Relaxed structures from a DFT study of Ga on Hf's site near the interface of amorphous HfO2 on amorphous InGaZnO4

They can include metastable forms and reference structures, such as a clean host or a free molecule. Learned potentials proposed many of the starting structures, and made any amorphous part.

A periodic cell (Ga21Hf39In20O160Zn20, charge -1), relaxed in r2SCAN:
260
Lattice="11 0 0 0 11 0 0 0 26.3517" pbc="T T T"
O 8.009 1.543 0.109
O 6.009 8.386 0.106
In 1.679 9.361 0.239
O 4.283 5.8 0.455
O 4.956 0.333 0.651
Ga 0.801 4.347 0.696
O 3.4 8.335 0.685
O 10.34 5.62 0.912
In 9.737 2.099 1.05
Zn 5.015 2.238 1.107
O 0.121 8.019 1.129
O 7.595 9.94 1.272
Zn 6.88 7.371 1.512
O 7.158 5.362 1.616
Zn 7.082 0.731 1.674
In 4.878 9.611 1.785
In 9.595 9.609 1.827
In 1.902 1.032 1.934
O 0.702 10.331 1.864
O 0.66 2.824 1.982
O 1.769 5.368 1.994
In 3.566 6.674 2.217
Ga 8.938 5.527 2.25
O 8.661 7.489 2.291
O 3.531 2.235 2.359
Ga 0.573 6.792 2.445
O 6.453 2.411 2.49
O 9.207 0.835 2.705
O 9.169 3.688 2.724
O 5.334 7.763 2.769
Zn 6.147 4.254 2.898
O 3.196 10.434 2.866
Zn 2.867 3.886 2.957
O 1.916 7.83 3.13
O 5.856 10.844 3.364
O 4.476 4.94 3.49
O 10.391 5.981 3.643
Ga 1.595 9.629 3.578
Zn 4.259 0.929 3.732
Zn 8.018 2.363 3.784
In 0.035 3.887 3.825
O 10.253 9.309 3.902
O 1.206 0.613 4.112
O 7.615 5.994 4.497
In 9.069 7.633 4.507
In 10.169 0.391 4.601
O 1.917 4.095 4.645
In 5.75 7.21 4.74
Ga 6.83 10.407 4.813
O 3.636 6.856 4.968
O 7.253 8.669 5.021
O 6.756 3.268 5.075
O 8.151 0.696 5.248
O 10.246 2.623 5.238
O 3.715 1.735 5.412
O 2.007 9.426 5.454
In 3.629 4.842 5.576
Ga 7.243 4.827 5.877
In 1.995 0.634 6.095
Zn 5.405 2.181 6.074
Ga 2.969 8.031 6.162
O 5.953 0.104 6.315
O 5.622 5.632 6.321
O 9.893 7.529 6.468
O 10.932 10.757 6.511
O 4.729 8.484 6.737
Zn 0.358 8.815 6.765
Ga 10.636 3.07 6.968
Ga 7.716 0.995 7.086
O 8.318 4.917 7.383
O 1.798 7.451 7.442
O 0.054 4.784 7.473
Ga 4.864 10.165 7.464
O 0.989 1.929 7.641
O 3.264 4.505 7.597
Ga 9.74 6.121 7.593
O 6.44 2.252 7.723
Zn 5.552 6.984 7.731
O 3.121 10.73 7.708
O 9.177 2.188 7.778
Zn 1.725 5.624 8.117
O 8.436 10.621 8.091
In 10.382 0.414 8.452
O 7.198 7.275 8.688
In 7.788 3.482 8.916
O 0.578 9.562 8.853
O 5.729 10.415 9.044
Zn 2.03 2.284 9.178
Ga 4.196 4.542 9.27
O 4.504 6.452 9.261
O 10.239 6.702 9.337
In 7.544 9.199 9.261
Ga 2.365 10.005 9.259
Zn 5.5 1.395 9.441
O 3.935 2.683 9.562
O 6.093 4.487 10.007
O 3.625 8.911 10.013
O 2.4 5.395 10.123
Ga 10.885 8.356 10.083
O 2.162 0.474 10.298
O 7.171 1.974 10.281
O 10.087 0.952 10.424
Ga 3.148 7.142 10.544
O 9.014 3.981 10.583
In 6.326 6.598 10.559
O 9.258 9.057 10.613
Ga 9.631 5.701 10.784
O 1.345 2.763 10.961
O 1.382 7.895 11.071
O 6.47 8.764 11.084
Ga 4.91 9.841 11.107
O 5.066 0.667 11.311
In 8.297 0.643 11.354
Zn 0.653 0.626 11.559
In 3.401 1.841 11.581
O 8.182 6.443 11.625
Zn 6.769 3.342 11.7
Ga 1.711 4.416 11.656
O 0 5.218 11.908
O 4.54 6.744 11.88
O 3.503 3.917 12.153
In 9.872 3.221 12.434
O 0.288 9.941 12.537
In 8.578 8.451 12.563
O 4.232 9.414 12.793
O 7.945 2.164 12.877
Ga 4.471 5.23 12.894
Ga 1.066 8.319 12.96
O 7.985 10.491 13
O 6.194 4.525 13.137
O 10.802 1.558 13.196
O 2.663 1.013 13.332
O 2.018 6.688 13.441
O 10.393 7.49 13.371
Zn 5.527 8.263 13.499
O 1.191 3.923 13.592
Zn 7.768 5.778 13.713
O 7.219 7.612 13.849
O 9.4 4.593 13.977
Zn 10.347 10.71 13.962
Hf 0.225 5.722 14.134
Zn 3.293 10.323 14.17
Hf 1.459 2.131 14.469
Hf 7.425 0.946 14.6
O 4.272 5.519 14.722
O 1.863 8.857 14.73
O 5.661 2.244 15.065
Hf 2.998 7.141 15.268
O 4.723 8.22 15.334
O 8.992 10.859 15.332
Hf 5.674 4.221 15.405
O 0.707 0.311 15.492
O 8.443 2.337 15.681
O 7.357 5.171 15.661
O 6.111 10.819 15.728
O 1.656 5.661 15.819
O 2.904 2.619 15.853
O 0.102 2.787 15.917
O 10.202 5.993 15.918
O 3.363 10.739 16.071
Hf 9.203 4.239 16.194
Hf 10.014 1.141 16.529
Hf 4.554 1.255 16.544
Hf 1.333 9.736 16.729
Hf 5.876 9.024 16.788
O 7.529 7.981 16.909
O 2.42 7.851 17.135
O 10.827 8.239 17.115
O 5.4 4.263 17.338
Hf 0.616 6.397 17.45
Hf 1.791 3.336 17.495
O 10.906 4.317 17.656
O 10.528 10.589 17.76
O 5.111 7.399 17.915
O 5.897 1.474 18.046
O 8.315 4.581 17.953
Hf 6.756 6.083 18.143
Hf 9.052 8.704 18.117
O 9.336 1.945 18.239
O 3.503 2.267 18.275
O 2.273 10.254 18.369
O 5.122 9.921 18.512
O 7.962 10.348 18.479
O 2.131 5.129 18.556
O 1.056 1.964 18.661
Hf 3.57 8.491 19.032
Hf 5.251 3.206 19.183
O 8.139 7.151 19.194
Hf 9.841 3.719 19.292
O 10.601 6.132 19.308
Hf 9.733 0.362 19.59
Hf 6.345 0.232 19.733
Hf 2.595 0.832 19.712
O 5.849 5.282 19.697
O 1.689 7.761 19.693
O 9.999 8.993 19.929
O 6.871 2.515 20.215
O 4.6 1.262 20.382
Hf 1.392 5.747 20.379
O 8.651 4.715 20.539
O 0.57 0.137 20.599
O 9.795 2.12 20.645
O 3.06 9.931 20.632
O 0.419 4.025 20.738
O 4.291 7.577 20.654
O 8.151 0.127 20.846
O 4.188 3.809 20.811
Hf 9.26 6.621 20.915
Hf 0.804 9.112 21.041
O 2.299 1.962 21.428
O 6.028 9.898 21.414
Hf 4.672 5.711 21.6
O 0.164 6.994 21.735
Hf 7.55 3.535 21.805
O 7.916 7.779 21.831
Hf 0.376 2.207 21.892
O 2.555 5.924 21.987
O 6.503 5.195 22.299
Hf 4.222 9.248 22.289
Hf 7.952 9.729 22.326
Hf 4.167 2.315 22.367
O 10.149 9.478 22.534
O 2.109 8.687 22.596
O 8.95 5.626 22.843
O 4.21 0.241 22.906
O 6.24 2.348 22.962
O 8.994 2.769 23.034
O 5.063 7.402 23.096
O 4.163 4.263 23.229
O 0.65 0.788 23.447
Hf 1.51 6.974 23.443
O 0.554 3.385 23.521
Hf 7.23 6.71 23.59
O 8.64 0.171 23.802
O 7.272 8.767 24.038
Hf 9.766 4.355 24.21
O 3.305 2.092 24.343
Hf 10.417 10.388 24.342
Hf 7.548 1.793 24.514
O 3.974 9.311 24.544
O 0.07 6.014 24.579
O 2.908 6.346 24.694
O 6.312 0.15 24.888
O 5.835 5.882 24.908
O 0.633 8.608 24.874
Hf 4.247 0.256 24.977
Hf 1.236 2.021 25.008
O 8.039 3.785 25.043
Hf 3.932 4.394 25.198
O 8.419 6.506 25.284
Hf 4.526 7.436 25.329
Ga 7.304 9.643 25.723
Hf 10.128 7.278 25.841
O 9.289 9.24 25.803
O 10.823 0.756 25.906
O 5.416 3.226 25.911
O 10.66 3.337 25.897
O 2.208 3.676 26.04
O 2.381 0.383 26.105
Zn 6.81 4.714 26.171

A periodic cell (Ga21Hf39In20O160Zn20, charge +1), relaxed in r2SCAN:
260
Lattice="11 0 0 0 11 0 0 0 26.3517" pbc="T T T"
O 7.836 1.514 0.214
O 5.974 8.509 0.218
In 1.639 9.329 0.192
O 8.398 9.746 0.311
O 4.296 5.776 0.455
O 5.001 0.237 0.576
Ga 0.76 4.32 0.717
O 3.342 8.29 0.681
O 10.251 5.545 0.924
In 9.694 2.022 0.999
Zn 5.107 2.153 1.008
O 0.121 7.948 1.185
Zn 6.851 7.34 1.537
O 7.139 5.342 1.686
Zn 7.194 0.722 1.84
In 4.744 9.57 1.788
O 0.829 10.254 1.918
In 1.91 1.03 1.969
O 0.597 2.773 1.973
O 1.732 5.343 2.009
In 9.774 9.499 2.019
O 3.536 2.261 2.188
In 3.575 6.602 2.234
Ga 8.912 5.495 2.313
O 8.619 7.577 2.331
Ga 0.619 6.782 2.539
O 9.189 0.556 2.577
O 6.253 2.285 2.707
O 9.105 3.593 2.745
O 5.309 7.736 2.782
Zn 2.877 3.832 2.966
Zn 6.143 4.206 2.992
O 3.318 10.534 2.979
O 6.142 10.661 3.125
O 1.975 7.83 3.158
O 4.45 4.911 3.499
Zn 4.532 1.13 3.582
O 10.356 5.944 3.634
Ga 1.744 9.64 3.625
In 0.026 3.837 3.813
Zn 8.037 2.453 3.984
O 10.29 9.249 4.049
O 1.2 0.627 4.102
O 7.62 5.976 4.493
In 10.187 0.356 4.638
O 1.899 4.054 4.624
In 9.046 7.599 4.591
In 5.716 7.219 4.77
Ga 6.873 10.378 4.771
O 3.607 6.822 4.979
O 6.715 3.339 5.114
O 7.246 8.647 5.074
O 8.155 0.726 5.192
O 10.178 2.606 5.22
O 3.766 1.796 5.281
O 2.081 9.453 5.471
In 3.608 4.815 5.59
Ga 7.237 4.877 5.934
In 2.065 0.672 6.065
Zn 5.378 2.198 6.119
O 5.927 0.111 6.19
Ga 2.973 8.01 6.181
O 5.614 5.667 6.333
O 9.902 7.515 6.507
O 10.981 10.758 6.511
O 4.74 8.476 6.706
Zn 0.364 8.815 6.792
Ga 10.634 3.061 6.959
Ga 7.729 0.982 7.077
O 0.061 4.774 7.447
O 8.329 4.908 7.411
O 1.79 7.441 7.441
Ga 4.891 10.169 7.405
O 1.017 1.945 7.591
O 3.261 4.488 7.599
Ga 9.755 6.108 7.631
O 6.454 2.222 7.708
O 3.164 10.772 7.689
O 9.181 2.172 7.766
Zn 5.553 7.008 7.758
O 8.471 10.576 7.999
Zn 1.723 5.614 8.138
In 10.398 0.399 8.445
O 7.213 7.27 8.688
O 0.603 9.556 8.841
In 7.792 3.466 8.933
O 5.787 10.429 8.955
Zn 2.027 2.292 9.162
In 7.562 9.203 9.24
Ga 2.393 10.022 9.235
Ga 4.198 4.537 9.284
O 4.503 6.446 9.263
Zn 5.493 1.371 9.436
O 10.271 6.689 9.354
O 3.941 2.674 9.549
O 6.098 4.483 10.008
O 3.647 8.917 9.987
O 2.399 5.395 10.117
Ga 10.906 8.36 10.087
O 2.149 0.481 10.273
O 7.16 1.963 10.28
O 10.081 0.942 10.404
Ga 3.153 7.148 10.542
O 9.017 3.978 10.587
In 6.334 6.6 10.559
O 9.269 9.056 10.594
Ga 9.634 5.7 10.795
O 1.345 2.761 10.946
O 1.403 7.904 11.074
O 6.478 8.779 11.064
Ga 4.903 9.817 11.13
O 5.049 0.639 11.281
In 8.298 0.645 11.355
Zn 0.646 0.622 11.548
In 3.396 1.835 11.565
Ga 1.711 4.41 11.65
O 8.184 6.445 11.626
Zn 6.762 3.346 11.704
O 0.002 5.211 11.914
O 4.546 6.747 11.876
O 3.511 3.916 12.131
In 9.863 3.224 12.442
O 0.285 9.943 12.536
In 8.585 8.452 12.551
O 4.222 9.392 12.803
O 7.933 2.165 12.876
Ga 4.469 5.229 12.886
Ga 1.067 8.324 12.961
O 8.025 10.495 13.008
O 6.195 4.532 13.145
O 10.794 1.557 13.188
O 2.666 1.011 13.322
O 2.019 6.689 13.444
O 10.396 7.485 13.358
Zn 5.527 8.249 13.508
O 1.198 3.92 13.587
Zn 7.77 5.79 13.714
O 7.227 7.623 13.847
Zn 10.312 10.711 13.945
O 9.395 4.596 13.982
Hf 0.228 5.721 14.125
Zn 3.281 10.322 14.164
Hf 1.454 2.125 14.455
Hf 7.426 0.958 14.604
O 4.267 5.518 14.716
O 1.857 8.856 14.734
O 5.662 2.254 15.062
Hf 2.996 7.134 15.264
O 4.721 8.213 15.339
O 8.983 10.869 15.349
Hf 5.677 4.232 15.394
O 0.696 0.313 15.49
O 8.445 2.351 15.683
O 7.354 5.193 15.676
O 6.101 10.828 15.725
O 2.899 2.614 15.844
O 1.656 5.654 15.824
O 0.111 2.795 15.918
O 10.203 6.004 15.912
O 3.357 10.734 16.068
Hf 9.195 4.255 16.19
Hf 10.015 1.152 16.527
Hf 4.541 1.26 16.521
Hf 1.324 9.738 16.71
Hf 5.862 9.038 16.777
O 7.517 8 16.914
O 2.412 7.85 17.136
O 10.818 8.25 17.111
O 5.396 4.291 17.336
Hf 0.608 6.406 17.434
Hf 1.777 3.344 17.473
O 10.896 4.329 17.654
O 10.512 10.6 17.773
O 5.1 7.413 17.924
O 5.88 1.487 18.036
O 8.312 4.597 17.967
Hf 6.749 6.099 18.13
Hf 9.047 8.727 18.106
O 9.335 1.965 18.245
O 3.493 2.279 18.265
O 2.263 10.25 18.364
O 5.107 9.934 18.515
O 7.958 10.371 18.495
O 2.126 5.131 18.554
O 1.05 1.972 18.659
Hf 3.561 8.495 19.007
Hf 5.23 3.225 19.152
O 8.134 7.169 19.191
Hf 9.824 3.75 19.285
O 10.599 6.134 19.314
Hf 9.71 0.391 19.582
Hf 6.323 0.252 19.709
Hf 2.585 0.84 19.677
O 5.849 5.298 19.702
O 1.686 7.762 19.693
O 9.999 8.972 19.932
O 6.852 2.52 20.186
O 4.585 1.271 20.378
Hf 1.388 5.75 20.358
O 0.55 0.164 20.597
O 8.66 4.751 20.57
O 3.015 9.927 20.632
O 9.757 2.151 20.664
O 0.42 4.029 20.734
O 4.281 7.604 20.663
O 4.187 3.825 20.805
O 8.127 0.155 20.852
Hf 9.255 6.669 20.897
Hf 0.818 9.125 21.011
O 2.3 1.986 21.392
O 6 9.928 21.435
Hf 4.67 5.73 21.585
O 0.152 7.014 21.745
Hf 0.392 2.215 21.833
Hf 7.52 3.542 21.756
O 7.904 7.811 21.846
O 2.544 5.934 21.982
Hf 4.144 2.334 22.334
O 6.496 5.204 22.309
Hf 4.201 9.243 22.259
Hf 7.933 9.77 22.309
O 10.103 9.536 22.503
O 2.078 8.695 22.621
O 4.087 0.251 22.886
O 8.943 5.662 22.894
O 6.208 2.385 22.956
O 8.881 2.779 23.075
O 5.049 7.396 23.102
O 4.146 4.281 23.227
O 0.662 0.805 23.43
Hf 1.487 6.965 23.415
O 0.498 3.368 23.501
Hf 7.221 6.72 23.575
O 8.579 0.175 23.897
O 7.23 8.788 24.031
Hf 9.746 4.334 24.195
O 3.26 2.143 24.342
Hf 10.422 10.447 24.262
Hf 7.474 1.889 24.522
O 0.086 5.957 24.615
O 3.992 9.305 24.554
O 6.163 0.279 24.732
O 2.901 6.355 24.698
Hf 4.112 0.284 24.929
O 5.852 5.921 24.937
O 0.55 8.586 24.874
Hf 1.196 2.057 25.005
O 8.078 3.784 25.174
Hf 3.908 4.369 25.184
O 8.377 6.593 25.327
Hf 4.491 7.415 25.328
Ga 6.878 9.771 25.509
O 9.511 9.242 25.843
O 10.788 0.765 25.896
O 5.45 3.217 25.852
O 10.639 3.315 25.895
Hf 10.136 7.152 25.891
O 2.169 3.699 26.032
O 2.333 0.374 26.107
Zn 6.787 4.753 26.206

A periodic cell (Ga21Hf39In20O160Zn20, charge +1), relaxed in r2SCAN:
260
Lattice="11 0 0 0 11 0 0 0 26.3517" pbc="T T T"
O 6.035 8.379 0.133
O 7.953 1.558 0.188
In 1.687 9.324 0.235
O 4.319 5.791 0.464
O 4.915 0.331 0.605
Ga 0.837 4.348 0.694
O 3.422 8.317 0.684
O 10.346 5.6 0.895
In 9.753 2.116 1.059
Zn 5.094 2.237 1.092
O 0.135 7.999 1.125
O 7.583 10.007 1.265
Zn 6.866 7.319 1.542
O 7.165 5.335 1.659
Zn 7.184 0.737 1.828
In 4.901 9.593 1.765
In 9.625 9.588 1.817
In 1.915 1.032 1.929
O 0.74 10.313 1.863
O 0.688 2.824 1.983
O 1.793 5.37 1.991
Ga 8.964 5.523 2.239
O 3.576 2.22 2.311
In 3.594 6.655 2.253
O 8.664 7.502 2.256
O 6.498 2.396 2.515
Ga 0.602 6.794 2.451
O 9.211 0.798 2.679
O 9.193 3.674 2.716
O 5.347 7.77 2.787
O 3.245 10.442 2.852
Zn 2.9 3.855 2.954
Zn 6.205 4.244 3.015
O 1.941 7.838 3.119
O 5.915 10.875 3.312
O 4.488 4.918 3.492
O 10.394 5.982 3.622
Ga 1.638 9.634 3.571
Zn 4.284 0.94 3.716
In 0.062 3.89 3.826
Zn 8.109 2.421 3.892
O 10.244 9.301 3.886
O 1.219 0.614 4.095
O 7.613 6.012 4.505
In 9.074 7.632 4.509
In 10.184 0.363 4.599
O 1.94 4.075 4.63
In 5.752 7.246 4.777
Ga 6.849 10.428 4.808
O 3.637 6.856 4.94
O 6.736 3.324 5.048
O 7.268 8.695 4.996
O 8.159 0.728 5.235
O 10.207 2.63 5.212
O 3.728 1.737 5.383
O 2.036 9.439 5.434
In 3.632 4.851 5.582
Ga 7.241 4.864 5.905
In 2.009 0.633 6.09
Zn 5.398 2.193 6.082
Ga 2.971 8.029 6.144
O 5.951 0.111 6.29
O 5.617 5.656 6.33
O 9.894 7.524 6.463
O 10.944 10.746 6.498
O 4.741 8.481 6.71
Zn 0.361 8.803 6.78
Ga 10.626 3.067 6.955
Ga 7.722 0.994 7.092
O 0.059 4.781 7.444
O 8.325 4.911 7.391
O 1.802 7.443 7.416
Ga 4.87 10.162 7.451
O 0.989 1.929 7.614
O 3.27 4.509 7.596
Ga 9.749 6.118 7.595
O 6.442 2.256 7.709
O 3.13 10.726 7.698
O 9.175 2.183 7.771
Zn 5.538 6.994 7.757
Zn 1.724 5.62 8.12
O 8.443 10.604 8.062
In 10.386 0.403 8.444
O 7.198 7.27 8.687
O 0.58 9.548 8.839
In 7.792 3.48 8.927
O 5.739 10.42 9.029
Zn 2.017 2.281 9.168
Ga 4.191 4.537 9.281
O 4.506 6.446 9.282
O 10.248 6.691 9.337
In 7.558 9.193 9.258
Ga 2.364 10.002 9.251
Zn 5.496 1.401 9.435
O 3.931 2.674 9.548
O 6.093 4.478 10.014
O 3.627 8.906 9.997
O 2.394 5.398 10.118
Ga 10.889 8.35 10.085
O 2.147 0.471 10.284
O 7.166 1.96 10.274
O 10.088 0.946 10.41
O 9.005 3.977 10.593
In 6.334 6.591 10.564
Ga 3.147 7.142 10.553
O 9.262 9.053 10.61
Ga 9.629 5.698 10.787
O 1.349 2.762 10.952
O 1.387 7.899 11.075
O 6.47 8.763 11.077
Ga 4.916 9.838 11.072
O 5.051 0.666 11.286
In 8.307 0.643 11.356
Zn 0.644 0.612 11.557
In 3.382 1.842 11.574
O 8.184 6.446 11.63
Zn 6.773 3.345 11.705
Ga 1.706 4.416 11.652
O 10.995 5.21 11.913
O 4.544 6.76 11.903
O 3.507 3.924 12.131
In 9.866 3.221 12.446
O 0.275 9.934 12.54
In 8.586 8.45 12.566
O 4.255 9.449 12.78
O 7.938 2.162 12.876
Ga 4.471 5.225 12.896
Ga 1.057 8.314 12.965
O 7.998 10.49 13.003
O 6.197 4.528 13.149
O 10.795 1.551 13.192
O 2.659 1.007 13.327
O 2.015 6.68 13.442
O 10.39 7.481 13.376
Zn 5.519 8.248 13.457
O 1.189 3.914 13.591
Zn 7.767 5.786 13.728
O 7.212 7.619 13.85
O 9.391 4.59 13.989
Zn 10.329 10.705 13.961
Hf 0.222 5.715 14.135
Zn 3.28 10.317 14.162
Hf 1.45 2.121 14.466
Hf 7.424 0.943 14.602
O 4.263 5.498 14.726
O 1.865 8.85 14.727
O 5.66 2.237 15.061
Hf 2.997 7.122 15.262
O 4.727 8.202 15.297
O 8.983 10.853 15.345
Hf 5.678 4.214 15.401
O 0.696 0.299 15.496
O 8.441 2.333 15.691
O 7.352 5.183 15.689
O 6.106 10.812 15.726
O 1.654 5.649 15.822
O 2.897 2.6 15.853
O 0.103 2.774 15.927
O 10.201 5.989 15.924
O 3.362 10.718 16.068
Hf 9.2 4.235 16.199
Hf 10.009 1.13 16.537
Hf 4.548 1.242 16.529
Hf 1.33 9.725 16.719
Hf 5.867 9.011 16.759
O 7.527 7.985 16.919
O 2.421 7.842 17.132
O 10.826 8.233 17.124
O 5.398 4.254 17.338
Hf 0.615 6.388 17.445
Hf 1.787 3.326 17.491
O 10.906 4.311 17.658
O 10.524 10.583 17.781
O 5.1 7.384 17.893
O 5.89 1.46 18.041
O 8.32 4.572 17.97
Hf 6.765 6.072 18.125
Hf 9.055 8.705 18.12
O 9.344 1.943 18.26
O 3.5 2.251 18.27
O 2.273 10.238 18.368
O 5.123 9.902 18.501
O 7.974 10.355 18.502
O 2.134 5.118 18.557
O 1.056 1.967 18.687
Hf 3.569 8.478 19.007
Hf 5.245 3.194 19.162
O 8.143 7.141 19.192
Hf 9.847 3.72 19.296
O 10.607 6.11 19.321
Hf 9.72 0.367 19.601
Hf 6.34 0.217 19.718
Hf 2.595 0.818 19.693
O 5.854 5.273 19.695
O 1.691 7.748 19.694
O 9.996 8.959 19.951
O 6.857 2.491 20.211
O 4.594 1.244 20.378
Hf 1.399 5.731 20.373
O 0.557 0.133 20.611
O 8.661 4.713 20.557
O 4.295 7.57 20.65
O 3.047 9.911 20.632
O 9.764 2.129 20.688
O 0.438 4.005 20.742
O 4.186 3.796 20.8
O 8.139 0.128 20.865
Hf 9.266 6.627 20.905
Hf 0.817 9.098 21.029
O 2.311 1.931 21.431
O 6.023 9.873 21.402
Hf 4.682 5.695 21.574
O 0.167 6.993 21.746
Hf 7.55 3.512 21.777
O 7.911 7.768 21.844
Hf 0.396 2.186 21.867
O 2.564 5.914 21.988
Hf 4.166 2.302 22.341
O 6.504 5.167 22.306
Hf 4.226 9.209 22.258
Hf 7.949 9.725 22.323
O 2.104 8.676 22.603
O 10.106 9.496 22.556
O 4.242 0.216 22.896
O 8.948 5.613 22.866
O 6.228 2.338 22.987
O 8.899 2.774 23.113
O 5.069 7.375 23.093
O 4.161 4.245 23.217
Hf 1.519 6.957 23.432
O 0.618 0.779 23.458
O 0.514 3.367 23.512
Hf 7.231 6.7 23.574
O 8.563 0.16 23.871
O 7.239 8.765 24.043
Hf 9.773 4.352 24.226
O 3.277 2.067 24.312
Hf 10.391 10.387 24.353
Hf 7.495 1.837 24.541
O 3.96 9.285 24.536
O 0.081 6.002 24.586
O 2.922 6.334 24.709
Hf 4.182 0.237 24.943
O 5.833 5.856 24.91
O 0.602 8.614 24.879
O 6.277 0.147 24.985
Hf 1.22 2.021 25.002
O 8.112 3.73 25.222
Hf 3.954 4.379 25.176
O 8.409 6.484 25.284
Hf 4.531 7.43 25.326
Ga 7.314 9.622 25.719
Hf 10.124 7.255 25.846
O 9.267 9.227 25.847
O 10.801 0.761 25.928
O 5.459 3.189 25.86
O 10.694 3.329 25.906
O 2.233 3.668 26.026
O 2.362 0.361 26.091
Zn 6.81 4.735 26.198
